{"compound": "diamond cubic Si", "space_group": "Fd-3m", "system": "vacancy of Si next to a vacancy of Si, charge -1, spin 1/2, about Cs symmetry, nucleus: Si with 4 Si at 2.36 Å, 9.69 Å from the atom with the most spin", "method": "DD-PBE0 on HSE06 geometries", "remark": "the ground state is unsure; may not be the lowest state of this charge; may be spin-contaminated; not the lowest state that a search found; the isotropic part lacks core polarization", "²⁹Si isotropic hyperfine coupling constant [MHz]": 18.2, "²⁹Si anisotropic hyperfine parameter b (with A∥ = a + 2b) [MHz]": 3.27}